Calculated properties

H interstitial near the o-HfO₂(100)/a-Al₂O₃ interface, 6.3 Å from interface 2 on the orthorhombic HfO₂ side, q = +1: bonded to 1 O, q = -1: bonded to 2 Hf
functional: DFT-r2SCAN
remark: one site in one model; a metastable level in HSE06; the H stays a proton, with its electrons on the stack's own atoms; the same calculation in HSE06 missed its lab check
transition level above valence band of orthorhombic HfO2 (0/-1): 1.65 eV